With RPBE//rev-vdW-DF2, we obtain for the reaction Rh(hfac)(CO)2* → Rh(hfac)(CO)* + CO* on Rh(111) precovered with 4.5 C2H5 per nm² (1.57 nm² cell, hfac: hexafluoroacetylacetonate) (remark: the reactant is unbound in this method, so this means little) an energy barrier for the surface reaction from the adsorbed initial state of 0.27 eV.
With r²SCAN+rVV10//rev-vdW-DF2, we obtain for the reaction CH3CH2OH* → CH2CH2OH* + H* on Mo(110) precovered with 2.3 acac per nm² (1.75 nm² cell, acac: acetylacetonate) (remark: the same calculation in rev-vdW-DF2 missed its lab check on clean surfaces' barriers; the layer has a lower arrangement that the search missed) an energy barrier for the surface reaction from the adsorbed initial state of 0.90 eV and a reverse barrier referenced to the products adsorbed separately of 1.21 eV.